DFT results

crystal	symmetry	system	functional	remark	result
monoclinic Cu₂ZnSiTe₃S	#8	F dopant on a Te site, 2a position with (x, y, z) = (0.62, 0, 0.21)	HSE06	-	transition level above valence band (+1/0) 1.08 eV; transition level below conduction band (+1/0) 0.02 eV
Nb₂CAs MAX phase	-	As and Nb on each other's sites, charge: 0	r2SCAN	-	energy to exchange two nearby atoms 8.01 eV
LiNbO3-type zinc metatitanate	#161	N dopant on an O site	r²SCAN with HSE06 band edges	-	unpaired electrons (charge +3) 2; unpaired electrons (charge +1) 0.00; unpaired electrons (charge 0) 1; unpaired electrons (charge -1) 0.00
Ba2P7Br	P21/m	(100) surface, ending in Ba over Br	r²SCAN+rVV10	-	tensile surface stress averaged over directions -0.1 N/m
wurtzite aluminium nitride	-	Li–Sc complex (Li_{Al}–Sc_{Al})	r2SCAN	-	binding energy (positive if they attract) (Li_Al(+1) + Sc_Al(0) → Li_Al–Sc_Al(+1)) 0.04 eV; binding energy (positive if they attract) (Li_Al(0) + Sc_Al(0) → Li_Al–Sc_Al(0)) 0.13 eV; binding energy (positive if they attract) (Li_Al(-1) + Sc_Al(0) → Li_Al–Sc_Al(-1)) 0.09 eV; binding energy (positive if they attract) (Li_Al(-2) + Sc_Al(0) → Li_Al–Sc_Al(-2)) 0.13 eV
GdTi0.25Ga0.75O3	Pnma	random alloy	r²SCAN+U	-	mean nearest neighbour distances (Ti–O) 2.04 Å; mean nearest neighbour distances (Ga–O) 1.99 Å
CrB-type vanadium monoboride	-	B and V on each other's sites, charge: 0	r2SCAN	ends as another defect, in which an exchanged atom lies far from the site that it was given	energy to exchange two nearby atoms 8.14 eV
ZrRhSb	F-43m	Rh vacancy	r²SCAN with HSE06 band edges	-	unpaired electrons (charge +1) 0.00; unpaired electrons (charge 0) 1; unpaired electrons (charge -1) 2; unpaired electrons (charge -2) 1; unpaired electrons (charge -3) 0.00
beta-gallia	-	Ca–N complex (Ca_{Ga}–N_{O})	PBE0	Ca_Ga–N_O(+1) has rearranged away from the named sites; the host may rearrange around Ca_Ga–N_O(+1)	metastable transition level above valence band (+1/0) 2.67 eV
h-boron nitride	-	C–Mg complex (C_{N}–Mg_{B})	PBE0	C_N–Mg_B(-2) has rearranged away from the named sites	binding energy (positive if they attract) (C_N(-1) + Mg_B(-1) → C_N–Mg_B(-2)) 0.43 eV
monoclinic Cu₂CdSnSe₃S(1 1 0)	#8	outermost layer a half-occupied layer of Se, subsurface Cd and, on the other side, outermost layer a half-occupied layer of Se, subsurface Cu	r2SCAN	-	mean surface energy 0.60 J/m²; mean tensile surface stress averaged over directions 0.3 N/m
monoclinic Ge(SeO₃)₂	#14	interstitial H atom, growth conditions most conducive to defect formation	r²SCAN with HSE06 band edges	-	formation energy with Fermi level in mid gap 1.29 eV
triclinic BaV₈O₂₁	#2	Gd dopant on a Ba site	r²SCAN with HSE06 band edges	further charges may be stable; 4f levels left out	transition level below conduction band (+1/0) 0.05 eV
monoclinic Ag₂Zn₃F₈	#12	Ag vacancy	r²SCAN with HSE06 band edges	further charges may be stable; Its formation energy is below zero at every Fermi level, so either the crystal takes up this defect in bulk, or a competing phase that would limit it isn't listed	unpaired electrons (charge 0) 1; unpaired electrons (charge -1) 0.00
monoclinic zirconium oxide	#14	Ge–N complex (Ge_{Zr}–N_{O})	HSE06	Ge_Zr–N_O(+5) has rearranged away from the named sites	net spin moment (charge +5) 0 μB
Ba3V2O8	R-3m	(01-12) surface, ending in O over Ba, from the bulk band edges	r2SCAN	-	electron affinity 1.9 eV